{"compound": "indium interstitial in amorphous hydrogenated silicon, 10 at.% hydrogen", "system": "defect charge +1, ensemble average over cells", "method": "HSE06 on r²SCAN geometries", "remark": "not checked against measurements; a learned potential made the glass; an electronic state is unsure; a lower path may be missing; a saddle is unconfirmed; may be too low, as a lower state was found", "migration barrier over 10 Å from the lowest-energy site [eV]": 2.70}
{"compound": "an extra Li atom in amorphous MgAl2O4", "system": "charge +1, mean over cells", "method": "r²SCAN+rVV10 on r²SCAN geometries", "remark": "not checked against measurements; a learned potential made the glass", "migration barrier over 10 Å from the lowest-energy site [eV]": 1.63}
{"compound": "amorphous Al2O3 with one added Ge atom", "system": "defect charge +2, ensemble average over cells", "method": "r²SCAN+rVV10 on r²SCAN geometries", "remark": "not checked against measurements; a learned potential made the glass; a lower path may be missing; a saddle is unconfirmed", "migration barrier over 10 Å from the lowest-energy site [eV]": 3.74}
{"compound": "amorphous ZnSnO3 with one added Al atom", "system": "defect charge +3, ensemble average over cells", "method": "DD-PBE0 on r²SCAN geometries", "remark": "not checked against measurements; a learned potential made the glass", "migration barrier over 10 Å from the lowest-energy site [eV]": 2.64}
{"compound": "one Ga interstitial in phosphorus-doped silica glass with one P per eight Si", "system": "defect charge +1, ensemble average over cells", "method": "PBEsol on r²SCAN geometries", "remark": "not checked against measurements; the glass is a bond-switching model", "migration barrier over 10 Å from the lowest-energy site [eV]": 0.98}
{"compound": "single Ca interstitial in amorphous SiOₓ, x = 1.5", "system": "defect charge +1, ensemble average over cells", "method": "HSE06 on r²SCAN geometries", "remark": "not checked against measurements; the glass is a bond-switching model; charge or spin leaves the guest in some cells", "migration barrier over 10 Å from the lowest-energy site [eV]": 0.85}
{"compound": "interstitial Ni atom in OSG (SiCOH) with two methyl groups per three Si atoms", "system": "defect charge 0, ensemble average over cells", "method": "HSE06 on r²SCAN geometries", "remark": "not checked against measurements; the glass is a bond-switching model; a saddle is unconfirmed", "migration barrier over 10 Å from the lowest-energy site [eV]": 1.28}
{"compound": "extra Al atom in borosilicate glass with four B to 15 Si", "system": "defect charge 0, ensemble average over cells", "method": "r²SCAN+rVV10 on r²SCAN geometries", "remark": "not checked against measurements; the glass is a bond-switching model; a lower path may be missing", "migration barrier over 10 Å from the lowest-energy site [eV]": 2.21}
{"compound": "amorphous Al2O3 with one added Sn atom", "system": "defect charge +2, ensemble average over cells", "method": "HSE06 on r²SCAN geometries", "remark": "not checked against measurements; a learned potential made the glass; a lower path may be missing", "migration barrier over 10 Å from the lowest-energy site [eV]": 4.47}
{"compound": "amorphous AlN with one added Mg atom", "system": "defect charge +2, ensemble average over cells", "method": "r²SCAN", "remark": "not checked against measurements; a learned potential made the glass", "migration barrier over 10 Å from the lowest-energy site [eV]": 2.79}
{"compound": "an extra Rh atom in amorphous Si3N4", "system": "charge +1, mean over cells", "method": "DD-PBE0 on r²SCAN geometries", "remark": "not checked against measurements; a learned potential made the glass; the guest binds to a flaw of the glass in some cells; an electronic state is unsure; a lower path may be missing", "migration barrier over 10 Å from the lowest-energy site [eV]": 3.79}
{"compound": "amorphous Al2O3 with one added Rh atom", "system": "defect charge 0, ensemble average over cells", "method": "PBEsol on r²SCAN geometries", "remark": "not checked against measurements; a learned potential made the glass", "migration barrier over 10 Å from the lowest-energy site [eV]": 2.30}
{"compound": "amorphous Al2O3 with one added K atom", "system": "defect charge +1, ensemble average over cells", "method": "HSE06 on r²SCAN geometries", "remark": "not checked against measurements; a learned potential made the glass; a lower path may be missing", "migration barrier over 10 Å from the lowest-energy site [eV]": 4.03}
{"compound": "amorphous MgSiO3 with one added Ru atom", "system": "defect charge +1, ensemble average over cells", "method": "PBEsol on r²SCAN geometries", "remark": "not checked against measurements; a learned potential made the glass; an electronic state is unsure; a lower path may be missing", "migration barrier over 10 Å from the lowest-energy site [eV]": 1.75}
{"compound": "amorphous La2Si2O7 with one added Ru atom", "system": "defect charge 0, ensemble average over cells", "method": "DD-PBE0 on r²SCAN geometries", "remark": "not checked against measurements; a learned potential made the glass", "migration barrier over 10 Å from the lowest-energy site [eV]": 2.12}
{"compound": "Cu interstitial in a-SiOCN with 11% H", "system": "defect charge 0, ensemble average over cells", "method": "r²SCAN+rVV10 on r²SCAN geometries", "remark": "not checked against measurements; the glass is a bond-switching model", "migration barrier over 10 Å from the lowest-energy site [eV]": 1.76}
{"compound": "an extra Li atom in amorphous ZrSiO4", "system": "charge +1, mean over cells", "method": "HSE06 on r²SCAN geometries", "remark": "not checked against measurements; a learned potential made the glass", "migration barrier over 10 Å from the lowest-energy site [eV]": 1.03}
{"compound": "amorphous InGaZnO4 with one added Sr atom", "system": "defect charge +2, ensemble average over cells", "method": "r²SCAN", "remark": "not checked against measurements; a learned potential made the glass", "migration barrier over 10 Å from the lowest-energy site [eV]": 3.26}
{"compound": "an extra Y atom in amorphous Si3N4", "system": "charge +1, mean over cells", "method": "DD-PBE0 on r²SCAN geometries", "remark": "not checked against measurements; a learned potential made the glass; the guest binds to a flaw of the glass in some cells; a lower path may be missing", "migration barrier over 10 Å from the lowest-energy site [eV]": 5.76}
{"compound": "single Ga interstitial in amorphous sp² BN", "system": "defect charge +1, ensemble average over cells", "method": "PBEsol on r²SCAN geometries", "remark": "not checked against measurements; the glass is a bond-switching model; may be too low, as a lower state was found", "migration barrier over 10 Å from the lowest-energy site [eV]": 2.56}
{"compound": "Sb interstitial in hydrogenated amorphous silicon nitride (a-SiN:H, 20 at.% H)", "system": "defect charge 0, ensemble average over cells", "method": "r²SCAN", "remark": "not checked against measurements; the glass is a bond-switching model; a lower path may be missing", "migration barrier over 10 Å from the lowest-energy site [eV]": 3.97}
{"compound": "amorphous GeO2 with one added Li atom", "system": "defect charge +1, ensemble average over cells", "method": "r²SCAN+rVV10 on r²SCAN geometries", "remark": "not checked against measurements; a learned potential made the glass", "migration barrier over 10 Å from the lowest-energy site [eV]": 0.74}
{"compound": "an extra Ge atom in organosilicate glass (SiCOH) with two methyl groups to three Si", "system": "charge 0, mean over cells", "method": "PBEsol on r²SCAN geometries", "remark": "not checked against measurements; the glass is a bond-switching model; an electronic state is unsure", "migration barrier over 10 Å from the lowest-energy site [eV]": 2.39}
{"compound": "an extra Cu atom in amorphous Nb2O5", "system": "charge +2, mean over cells", "method": "HSE06 on r²SCAN geometries", "remark": "not checked against measurements; a learned potential made the glass", "migration barrier over 10 Å from the lowest-energy site [eV]": 1.19}